{"compound": "rhombohedral HgAlBSnO6", "space_group": "R3, no. 146", "method": "DFT-r2SCAN", "remark": "doubtful: the cell and its end members may not have kept one structure", "energy of mixing from HgB2SnO6 and HgAl2SnO6 in the R-3 structure [meV/atom]": 148.1}
{"compound": "rhombohedral Al3AgTi2", "space_group": "R-3m, no. 166", "system": "aluminum-site silicon, 1-in-12 replacement", "method": "DFT (LDA)", "density of states within about 0.4 eV of the Fermi level [states/eV per atom]": 0.862, "largest spin moment on one atom [μB]": 0.000}
{"compound": "rhombohedral Cs4SSe", "space_group": "R-3m, no. 166", "system": "sulfur-site chlorine, 1-in-4 replacement", "method": "PET-OMat-S (machine-learned potential)", "substitution energy [eV]": -0.63}
{"compound": "trigonal Al3RhLa3Ge2", "space_group": "P31m, no. 157", "system": "neutral aluminum antisite on the germanium site, 27-atom cell, chemical potentials of the pure elements", "method": "DFT-r2SCAN", "formation energy [eV]": 1.14}